Calculated properties

- Ba2La2MnW2O12 (space group R-3m): r²SCAN+U Curie–Weiss temperature -22 K
- monoclinic TcBa2F8 (space group C2/m): r2SCAN Curie–Weiss temperature -0.96 K
- triclinic TcLi4O4 (space group P-1): r2SCAN Curie–Weiss temperature -950 K
- trigonal MnCaTlCl6 (space group P-3): r²SCAN+U+rVV10 Curie–Weiss temperature -49 K
- triclinic IrAgLi2Cl8 (space group P-1): r2SCAN Curie–Weiss temperature 30 K
- monoclinic Cr3RbO8 (space group C2/m): r²SCAN+U Curie–Weiss temperature -12 K
- KCdVCl6 (space group Cc): r²SCAN+U+rVV10 Curie–Weiss temperature -3.1 K
- triclinic PdYF6 (space group P-1): r2SCAN Curie–Weiss temperature -10 K
- orthorhombic CrGaZnO4 (space group Imma): r²SCAN+U Curie–Weiss temperature -59 K
- NaCaMnO4 (space group Cmcm): r²SCAN+U Curie–Weiss temperature -0.95 K
- tetragonal Ni2O5S (space group I4_1/amd): r²SCAN+U Curie–Weiss temperature 5.3 K
- monoclinic MoLaO4 (space group C2/c): r²SCAN+U Curie–Weiss temperature -7.9 K